DFT results

At the r2SCAN level, an O atom (neighbours Ga at 1.84 Å (which has 2 O), Ga at 1.94 Å (5 O), In at 2.18 Å (6 O); 2.68 Å from the defect) at an O vacancy holding one H (charge 0; as H on metal; the missing O was bonded to 1 In, 1 Ga and 1 Zn; nearest metals Ga at 1.3 Å, Zn at 2.2 Å, In at 2.3 Å, In at 3.1 Å and Ga at 3.5 Å) in a-InGaZnO4 model prepared by cooling at 270 K/ps (remark: not checked against measurements; a learned potential made the glass; it may ionize in a larger cell; this form is never the stable one in HSE06) shows a ¹⁷O isotropic hyperfine coupling constant of -46.1 MHz, a principal ¹⁷O HFCC (smallest in magnitude) of -33.2 MHz, a ¹⁷O hyperfine tensor eigenvalue of second-largest magnitude of -33.8 MHz and a principal value of A(¹⁷O) with the largest magnitude of -71.4 MHz.

At the LAK on r²SCAN geometries level, an O atom (neighbours Zn at 1.85 Å (which has 3 O), In at 2.07 Å (4 O), Zn at 2.16 Å (4 O), Zn at 2.18 Å (5 O); 3.18 Å from the defect) at an O vacancy holding one H (charge 0; as H on metal; the missing O was bonded to 2 Ga and 2 Zn; nearest metals Ga at 1.8 Å, Ga at 2.1 Å, Zn at 2.5 Å, Zn at 2.9 Å and Zn at 2.9 Å) in amorphous oxide with a metal composition of In:Ga:Zn = 1:3:6 (remark: not checked against measurements; a learned potential made the glass; this form is never the stable one in HSE06) shows a ¹⁷O isotropic hyperfine coupling constant of -47.3 MHz, a principal ¹⁷O HFCC (smallest in magnitude) of -32.9 MHz, a ¹⁷O hyperfine tensor eigenvalue of second-largest magnitude of -33.1 MHz and a principal value of A(¹⁷O) with the largest magnitude of -76.1 MHz.